Crystal  Space group  System  Theory  Remark  net spin moment [μB per atom]
(1 1 0) Co2 Cu2 Ni1 surface  I4mm  6.9-Å-thick slab  HISS  doubtful: the cells may be in different spin or electronic states, so their differences needn't come from the stated change  0.94
Mn1 Si1 Sr1  -  (100) thin film, ≈10-Å-thick layer with the outermost Sr substituted by Ba, indices in the ordered crystal's lattice basis  DFT-HSE06  -  1.10
Co2 Cr1 Ir1  Cmcm  -  DFT-PBEsol  -  0.14
Cu3GeO4  -  (010) film, about 11 Å thick (on the ordered crystal's own axes), with Se for the outermost O  DFT-PBEsol  doubtful  0.05
Mn3CdGe2  P6/mmm  -  r²SCAN+rVV10  -  1.50
MoRhCo2  P3m1  -  DFT-r2SCAN  -  0.91
CrFe2Rh3  Cmmm  (010) surface, 11.2 Å film  DFT-r2SCAN  doubtful  1.28
Co2 Ni1 Rh1  P4mm  -  rMS-RPBEl  -  1.29
(0 0 1) lacunar spinel V4GeSe8 surface  F-43m  10.0-Å-thick slab  HISS  -  0.61
(1 1 0) Cr1 H6 K3 surface  Fm-3m  11.9-Å-thick slab  DFT-PBEsol  -  0.30
(1 0 1) Co8 Mo1 surface  I4/mmm  12.7-Å-thick slab  DFT-r2SCAN  doubtful  1.44
ReCr2O6  P42/mnm  (001) surface, 9.0 Å film  vdW-DF-C09  -  0.72
In2CrTeO8  Cmmm  (010) surface, 6.9 Å film  r²SCAN+rVV10  -  0.17
Br3 Rb1 V1  P6_3/mmc  -  HSEsol  -  0.60
VTeSe4  C2/m  -  r²SCAN+D3(BJ)  -  0.18
Br6 Li2 U1  P-31c  freestanding sheet, layer count 2  HISS  not the ground state  0.22